{"formula": "Ga vacancy near the amorphous HfO₂/amorphous InGa₃Zn₂O₈ interface", "case": "3.0 Å from interface 1 on the amorphous InGa₃Zn₂O₈ side", "xc": "DFT (r2SCAN)", "remark": "one site in one model; a metastable level in HSE06; the glass itself may hold the carrier; includes a wider rearrangement of the stack; the same calculation in HSE06 missed its lab check", "transition level above valence band of amorphous InGa3Zn2O8 (0/-1) [eV]": 1.48, "transition level above valence band of amorphous InGa3Zn2O8 (-1/-3) [eV]": 1.19}
{"formula": "vacant O site near the boundary between non-crystalline Al₂O₃ and non-crystalline InGa₃Zn₂O₈", "case": "within a-Al₂O₃, 4.2 Å beyond interface 1, first shell of 4 Al", "xc": "HISS", "remark": "one site in one model; one charge is only metastable; the same calculation in HSE06 missed its lab check", "transition level above valence band of amorphous InGa3Zn2O8 (+1/0) [eV]": 3.96}